First-principles data

vacant O site in low-density amorphous InGaZnO4 (mass density 5.53 g/cm³), Δμ = 0 relative to ½O2, EF = CBM, sample 6 with 168 atoms | HSE06 (relaxed in HSE06) (remark: a learned potential made the glass; not checked against measurements; corrected for the glass's own relaxation) | ΔEf of the most stable configuration among the sites, q = +2: 2.50 eV